Calculated properties

L12 In$_{3}$Y; PBEsol; electrical resistivity of a square nanowire 8 nm wide at 300 K 27.4 μΩ·cm
NdPt3B [P4mm]; PBEsol; electrical resistivity of a square nanowire 8 nm wide at 300 K 37.3 μΩ·cm
molybdenum silicide (Mo$_{3}$Si$_{4}$) [I4/mmm, no. 139]; PBEsol; electrical resistivity of a square nanowire 8 nm wide at 300 K 73.1 μΩ·cm
magnesium ruthenium germanide (Mg$_{2}$RuGe) [P6$_{3}$/mmc, no. 194]; PBEsol; electrical resistivity of a square nanowire 8 nm wide at 300 K 34.8 μΩ·cm
lanthanum bismuth telluride (La$_{3}$Bi$_{2}$Te) [Immm, no. 71]; PBEsol; electrical resistivity of a square nanowire 8 nm wide at 300 K 44.3 μΩ·cm
Rh$_{6}$Zn$_{5}$Ga intermetallic [Cmmm, no. 65]; PBEsol; electrical resistivity of a square nanowire 8 nm wide at 300 K 14.7 μΩ·cm
vanadium molybdenum carbide (VMo$_{2}$C$_{2}$) [R$\bar{3}$m, no. 166]; PBEsol; electrical resistivity of a square nanowire 8 nm wide at 300 K 28.9 μΩ·cm
scandium tin phosphide (Sc$_{2}$SnP) [R$\bar{3}$m, no. 166]; PBEsol; electrical resistivity of a square nanowire 8 nm wide at 300 K 43.2 μΩ·cm
thallium yttrium telluride (TlY$_{5}$Te$_{4}$) [I4/m, no. 87]; PBEsol; electrical resistivity of a square nanowire 8 nm wide at 300 K 52.4 μΩ·cm
Ca$_{2}$Pd$_{2}$In intermetallic [C2/c, no. 15]; PBEsol; electrical resistivity of a square nanowire 8 nm wide at 300 K 38.0 μΩ·cm
alpha-ThSi2-type LaSi$_{2}$; PBEsol; electrical resistivity of a square nanowire 8 nm wide at 300 K 33.3 μΩ·cm
B1 SSc; PBEsol; electrical resistivity of a square nanowire 8 nm wide at 300 K 31.0 μΩ·cm
milotaite (PdSbSe); PBEsol; electrical resistivity of a square nanowire 8 nm wide at 300 K 77.9 μΩ·cm
Sc4S3 [Cmmm]; PBEsol; electrical resistivity of a square nanowire 8 nm wide at 300 K 46.7 μΩ·cm
Cs$_{3}$Cd$_{7}$ intermetallic [Cmmm, no. 65]; PBEsol; electrical resistivity of a square nanowire 8 nm wide at 300 K 157.4 μΩ·cm
barium nickel germanide (BaNiGe) [Pnma, no. 62]; PBEsol; electrical resistivity of a square nanowire 8 nm wide at 300 K 100.0 μΩ·cm
Ho2Cu4GaSi3 [P4mm]; PBEsol; electrical resistivity of a square nanowire 8 nm wide at 300 K 26.3 μΩ·cm
LiCu2Si [Fm-3m]; PBEsol; electrical resistivity of a square nanowire 8 nm wide at 300 K 15.9 μΩ·cm
zirconium aluminum carbide (ZrAl$_{4}$C$_{4}$) [P$\bar{3}$m1, no. 164]; PBEsol; electrical resistivity of a square nanowire 8 nm wide at 300 K 64.7 μΩ·cm
scandium zirconium nitride (Sc$_{2}$ZrN$_{2}$) [Immm, no. 71]; PBEsol; electrical resistivity of a square nanowire 8 nm wide at 300 K 24.2 μΩ·cm